DFT results

At the RPBE//rev-vdW-DF2 level, Si-terminated IrSi(011) slab (axes b < a < c) carrying adsorbed IrH(PF3) (remark: the same calculation in rev-vdW-DF2 missed its lab check) shows a formation energy (against Ir(s), HF(g), PH3(g) and H2(g)) of -2.26 eV.
According to transition-state theory on r²SCAN+rVV10, the etch step (*Si)2SiCl2 + H2O(g) → (*Si)SiCl2(OH) + *SiH (H2O breaking the Si-Si back bond; once the site has reacted with 1 Cl2) on Si(100)(2×1) with two Cl atoms per dimer (one on each Si) (1.18 nm² slab model) (remark: this method missed its lab check on barriers; includes the strain of a crowded layer) has a log10 of the rate of crossing the barrier in s⁻¹ (from the gas at 1 Torr, per free site, 25 °C) of -1.0, a log10 of the rate of crossing the barrier in s⁻¹ (from the gas at 1 Torr, per free site, 250 °C) of -0.1, a log10 of the rate of crossing the barrier in s⁻¹ (from the gas at 1 Torr, per free site, 600 °C) of 0.5, a log10 of the rate constant of crossing the barrier in s⁻¹ (from the adsorbed state, 25 °C) of 4.0 and a log10 of the rate constant of crossing the barrier in s⁻¹ (from the adsorbed state, 250 °C) of 5.8.
According to r²SCAN+rVV10, N,N'-diisopropyl-N'',N''-dimethylguanidine adsorbed on α-cristobalite SiO2(101) with 4.9 single silanols per nm² (molecular adsorption, coverage 0.61 nm⁻²) (remark: this method missed its lab check; at best metastable, as a reacted form is lower in r2SCAN+rVV10) has an adsorption energy (negative if bound) of -1.26 eV.
At the ωB97X-D3(BJ) level, gaseous IrHF2⁻ (doublet, anion of: difluorohydridoiridium) shows a zero-point energy of 0.263 eV.
At the HSE06 on r²SCAN+rVV10 geometries level, a free-standing (001) film of 5 cation layers cut from monoclinic (P21/c) HfO2 (bare) (remark: not checked against measurements; the k-mesh can miss a band edge) shows an ionisation energy (mean of both faces) of 8.11 eV, an electron affinity (mean of both faces) of 2.85 eV and a theoretical band gap (counting any surface states) of 5.26 eV.
According to r²SCAN with semicore states, an In atom (bonded to 5 O at 2.09 to 2.21 Å) in amorphous ternary oxide containing indium and gallium in a mole ratio of 1 to 2 (melt-quench model no. 2, without defects) (remark: such values missed their lab check, which had only other elements; a learned potential made the glass) has a quadrupole coupling C_Q of ¹¹⁵In of 136 MHz.
At the ωB97X-D3(BJ) level, gaseous RhH(CH2CHCH2)Cl(CO)2 shows a dipole moment of 5.14 D.
According to transition-state theory on r²SCAN+rVV10, the reaction Si-CH3 + HCl → Si-Cl + CH4 of one molecule with one Si-CH3 bond in Si40C44H60 model of a-SiC:H at 42 at% H (at one 1.87 Å bond picked for a low transition state, with the attacked Si bonded to 1 H and 3 C, and the leaving C to 3 H and 1 Si at angles of 107°, 112° and 114° to the bond) (remark: not checked against measurements; the glass is a bond-switching model; no tunnelling or back reaction) has a log10 of the prefactor in s⁻¹ (including the zero-point term, 900 °C) of 12.8.